crystal; method; depth of the first electron [eV]; optical depth of the first electron [eV]; correlation energy U [eV]; binding energy [eV]
threefold-coordinated oxygen vacancy adjacent to Mg in HfO2 at Δμ(O) = −2 eV; HSE06; 1.30; 2.50; 0.684; 1.83